crystal; symmetry; case; theory; result
trigonal Zr₃MoAl₂N₂; P3m1, #156; -; r2SCAN meta-GGA; density of states within about 0.4 eV of the Fermi level 0.416 states/eV per atom
rhombohedral Co₅Pt₂Pd; R3m, #160; Ni incorporated on the Pt sublattice (Ni_{Pt}) (site 1 of 2), 12.5% Ni; DFT (PBEsol); "density of states within about 0.4 eV of the Fermi level 1.018 states/eV per atom; spin polarisation near the Fermi level -62.21 %; net spin moment of the cell 38.58 μB; largest spin moment on one atom 1.892 μB"